Computed values

Within r²SCAN, Ag16Al7Ga8LaSe32 [P-4] is found to have an enthalpy of formation of -0.7 eV per atom.
Within r²SCAN, BaGeRu2Sc3 [I4/mmm] is found to have an enthalpy of formation of -0.7 eV per atom.